First-principles data

Bi3SbSe4Te2 [Cm, monoclinic] / r²SCAN+D3(BJ) / density ρ: 7.200 g/cm3 / average nearest-neighbour interatomic distance: 2.922 Å / lattice parameter a: 20.11 Å / lattice parameter b: 4.192 Å / c-axis length: 7.275 Å / conventional unit cell angle β: 96.92 °
Ga4Al2Sb5As [C222] / r2SCAN / density ρ: 6.193 g/cm3 / average nearest-neighbour interatomic distance: 2.737 Å / lattice parameter a: 7.638 Å / lattice parameter b: 22.90 Å / c-axis length: 3.117 Å / average distance d_avg from Sb to the 6 nearest atoms: 2.935 Å
Na2GeN2 [I4/mmm] / r2SCAN / density ρ: 2.992 g/cm3 / average nearest-neighbour interatomic distance: 1.976 Å / lattice parameter a: 3.616 Å / c-axis length: 12.44 Å / average Ge-site bond length (2 nearest neighbors): 1.690 Å
ordered Sc0.375In0.375Al0.125Ga0.125N [P2/m, monoclinic] / r2SCAN / density ρ: 6.346 g/cm3 / average nearest-neighbour interatomic distance: 2.193 Å / lattice parameter a: 5.461 Å / lattice parameter b: 6.347 Å / c-axis length: 5.519 Å / conventional unit cell angle β: 109.8 °
MoPtCu [P-6m2] / r2SCAN / density ρ: 13.96 g/cm3 / average nearest-neighbour interatomic distance: 2.533 Å / lattice parameter a: 4.294 Å / c-axis length: 2.642 Å / average Mo-site bond length (14 nearest neighbors): 2.785 Å
SrPb2O2Br2 [C2/m, monoclinic] / r²SCAN+rVV10 / density ρ: 6.503 g/cm3 / average nearest-neighbour interatomic distance: 2.499 Å / lattice parameter a: 13.41 Å / lattice parameter b: 3.964 Å / c-axis length: 8.378 Å / conventional unit cell angle β: 127.3 °
SrNi2Si2 [I4/mmm, tetragonal] / r2SCAN / density ρ: 5.180 g/cm3 / average nearest-neighbour interatomic distance: 2.478 Å / lattice parameter a: 4.049 Å / c-axis length: 10.21 Å / average Ni-site bond length (4 nearest neighbors): 2.292 Å
LaYSc2Au4In4 [C2/m, monoclinic] / r2SCAN / density ρ: 9.525 g/cm3 / average nearest-neighbour interatomic distance: 2.869 Å / lattice parameter a: 16.47 Å / lattice parameter b: 4.676 Å / c-axis length: 8.152 Å / conventional unit cell angle β: 119.6 °
LaInS2 [R-3m, rhombohedral] / r2SCAN / density ρ: 4.539 g/cm3 / average nearest-neighbour interatomic distance: 2.996 Å / lattice parameter a: 4.255 Å / c-axis length: 22.25 Å / average La-site bond length (6 nearest neighbors): 2.904 Å
LiYNiSi [F-43m, cubic] / r2SCAN / density ρ: 5.071 g/cm3 / average nearest-neighbour interatomic distance: 2.688 Å / lattice parameter a: 6.208 Å / average Ni-site bond length (8 nearest neighbors): 2.688 Å
CaPtCu2 [R3m, rhombohedral] / r2SCAN / density ρ: 7.916 g/cm3 / average nearest-neighbour interatomic distance: 2.554 Å / lattice parameter a: 4.268 Å / c-axis length: 14.45 Å / average Pt-site bond length (7 nearest neighbors): 2.578 Å
BaTiMnBi2O [Pmmm] / r2SCAN (remark: doubtful) / density ρ: 7.679 g/cm3 / average nearest-neighbour interatomic distance: 2.588 Å / lattice parameter a: 3.953 Å / c-axis length: 8.267 Å / average Bi-site bond length (4 nearest neighbors): 2.948 Å